compound, space group, case, theory, remark, result
SrLa2Cu6, P6/mmm, -, r2SCAN, -, a-axis length 7.437 Å; lattice parameter c 3.947 Å; D_calc 6.559 g cm⁻³; average nearest-neighbor distance 2.689 Å; shortest interatomic distance 2.449 Å
ordered InSe0.5S0.5, P-6m2, -, LDA, -, computed largest gap near E_F 0.253 eV; computed electronic gap between occupied and empty levels 0.253 eV
MoNi2Si3, R3m, -, PBEsol, -, bulk modulus K 183 GPa
zirconium(IV) telluride, P63mc, -, HISS+SOC, -, electronic density of states near the Fermi level (within about 0.4 eV) 0.195 states/eV per atom
Fe6AlSn, P4/mmm, "neutral B at an interstitial site, 32-atom supercell, elemental reference states", PBEsol, -, defect formation enthalpy ΔH_f 0.27 eV
Y4ScCu5, P4/mmm, -, LDA, -, computed band gap 0.00 eV
Co2Pt2Ni3, C2/m, -, PBEsol, -, enthalpy of formation -0.06 eV per atom
MgSc4Ir2Cu, R-3m, "neutral Cu-on-Ir antisite, supercell of 32 atoms", PBEsol, -, electronic density of states near the Fermi level (within about 0.4 eV) 0.676 states/eV per atom
Mn3Ir, Pm-3m, -, PBEsol+DMFT, -, maximum PM-phase persistent d-shell moment 3.726 μB; maximum instantaneous local moment of a d shell 3.860 μB
TlCdSbBr6, P312, "(11-20)-oriented surface, 3.6 Å thick", r2SCAN, -, ionisation energy 6.60 eV
Sr3EuMg4Bi8, Amm2, -, HSE06, -, max. atomic spin moment m_s 7.026 μB; EuMgBi2–SrMgBi2 mixing energy (I4/mmm endmembers as reference) -0.060 meV atom⁻¹
La2Mn2CGe2, C2/m, "(010)-oriented surface, 4.1 Å thick", r2SCAN, doubtful, surface energy 1.13 J/m2